When Ga3Al3P5As in Pmm2 is calculated with GFN1-xTB (tight binding), the V/N is 22.0 A^3/atom.
We ran revPBE on AgNi2Sn in Fm-3m and found that its V/N is 15.3 A^3/atom.
We ran DFT (PBEsol) on NbCr in Cmmm and found that its V/N is 14.4 A^3/atom.
We ran PET-OMAD-S (machine-learned potential) on Ta6AlGeC4 in P-6m2 and found that its V/N is 13.0 A^3/atom.